Calculated properties

The ligand transfer F* + BCl3 → Cl* + BFCl2, which hands Cl to a top Al atom (originally bonded to 5 F) on α-AlF3(01-12) at its fivefold site (1.92 nm² cell) was studied in r²SCAN+rVV10 (remark: the saddle may be that of another motion), where its ZPE correction to the activation energy from the adsorbed state equals 0.00 eV and its ZPVE correction to the saddle-point energy relative to isolated reactants equals 0.04 eV.
Within optB88-vdW//rev-vdW-DF2, the reaction HCl* → Cl* + H* on Rh(111) (remark: the same calculation in rev-vdW-DF2 missed its lab check; no saddle was found on the path) is found to have an activation energy along the proposed path, from the adsorbed reactant of 0.00 eV and a maximum energy along the proposed reaction path, relative to the gas-phase reactant of -0.34 eV.
*Al(N(CH3)2)2(Me-amd) → *Al(N(CH3)2)2 + *Me-amd over RhAl(110) (Al/Rh-terminated) (Me-amd: N,N'-dimethylacetamidinate) was studied in optB88-vdW//rev-vdW-DF2 (remark: the same calculation in rev-vdW-DF2 missed its lab check; the barrier may be far too high, as the path may not begin at the reactant's lowest pose), where its activation energy from the adsorbed reactant equals 0.45 eV and its saddle-point energy with respect to the gaseous reactant equals -2.27 eV.
a van der Waals stack of 4 MoSe2 layers ordered AbA, BcB, CaC, AbA from the bottom up (sites lettered from the bottom, anions in capitals, doped by two symmetric gates, carriers at 300 K, atoms held fixed) was studied in r²SCAN+rVV10 (remark: not checked against measurements; rough if the carriers fill a light pocket), where its Fermi level position with respect to the VBM for 3×10¹³ holes/cm² equals -61 meV, its Fermi level position with respect to the VBM for 1×10¹³ holes/cm² equals -11 meV, its Fermi level position with respect to the VBM for 0.3×10¹³ holes/cm² equals 29 meV, its EF − E_CBM at an electron doping of 0.3×10¹³ cm⁻² equals -72 meV, its EF − E_CBM at an electron doping of 1×10¹³ cm⁻² equals -39 meV and its EF − E_CBM at an electron doping of 3×10¹³ cm⁻² equals -10 meV.
Interstitial Si in 4H-SiC in P63mc (4H polytype, charge +3, spin 1/2, about C3v symmetry, nucleus: C with 4 Si at 1.88 to 1.90 Å, 4.47 Å from the atom with the most spin) was studied in DD-PBE0 on HSE06 geometries (remark: this charge is never the stable one), where its A_iso(¹³C) equals 6.19 MHz, its anisotropic ¹³C HFC A_aniso (A∥ = A_iso + 2A_aniso) equals 0.33 MHz and its integrated spin magnetization in the atom's Voronoi volume equals 0.002 electrons.
Within r²SCAN+rVV10, zinc blende ZnO with Ti on 2.08% of the cation sites and compensating vacancies on 2.08% of the cation sites (stress-free, one quasi-random Zn46TiO48 cell) is found to have a mean net Bader charge of Zn of 1.28 e, a mean net Bader charge of Ti of 2.21 e and a mean net Bader charge of O of -1.27 e.
The complex formed by a Zn antisite on the Ga site and a Zn antisite on the Ga site in InGaZnO4 in P2/m (with its cations ordered, in its lowest form at each charge) was studied in HSE06 hybrid DFT (remark: the supercell may bias an open shell's anisotropy; not checked against measurements), where its change in formation energy per unit tensile biaxial strain in the (001) plane for charge state -1 with the Fermi level at the valence band maximum equals -111 meV/% and its ∂E_form/∂ε for [100] uniaxial loading with free lateral relaxation, tensile strain positive, charge -1, Fermi energy at the VBM equals -8 meV/%.
A Cl atom (bonded to Al) of intact adsorbed AlCl3 on HfO2(-111) (monoclinic, hydroxylated, 2.3 terminal OH nm⁻² + 2.3 bridging OH nm⁻²) (coverage 0.76 per nm²) was studied in r²SCAN+rVV10, where its r(Cl-Al) equals 2.18 Å and its perpendicular height above the outermost heavy atom of the adsorbate-free substrate equals 2.8 Å.
The reaction PH2C(CH3)3(g) → PH2* + C(CH3)3* (dissociative adsorption; the two halves go to the two atoms of one dimer) at whichever two nearby dimer atoms give the lowest path (bare Si and bare Si) on clean Si(001)-(2×1) surface (2.36 nm² cell) was studied in rev-vdW-DF2//r²SCAN+rVV10 (remark: not checked against measurements), where its precursor-state adsorption energy before reaction (negative = bound) equals -1.63 eV and its ΔE_rxn from the separated reactants to the product equals -2.58 eV.
Within PBEsol + Landauer transport, O at the Σ5 (310)[001] symmetric tilt grain boundary in fcc Cu (interstitial, 4.95 solute atoms per nm²) (remark: the same calculation in r2SCAN missed its lab check on pure metals' clean boundaries) is found to have a solute-induced increase in specific grain boundary resistance of 0.717 fΩ m², a specific resistance of 0.868 fΩ m², a mean electron reflectivity of 49.9 % and a conductance per area from the Landauer formula of 0.5747 ×10¹⁵ S/m².
the breaking of the Si-N bond in a cluster model of SiCN, Si(NH2)3-N(CH3)SiH3, on reaction with OH⁻ in the aqueous phase (3 further explicit waters, etchant at 1 mol/L, associative path) was studied in ωB97M-V/C-PCM//B3LYP-D4 (remark: this method missed its lab check), where its Gibbs energy of the fourth transition state relative to the separated reactants (Si-N breaks and 2 H transfers, 25 °C) equals 88.1 kJ/mol and its relative free energy of the product complex (PC) at 25 °C, with the sum of the isolated reactants set to zero equals -24.2 kJ mol⁻¹.
Within RPBE//rev-vdW-DF2, Br atom transfer from adsorbed SiHBr2 to the Si-terminated (112) surface of tetragonal WSi2, leaving SiHBr* (remark: not checked against measurements; the surface itself rearranges) is found to have a reaction energy at infinite separation of the adsorbed species of -0.38 eV.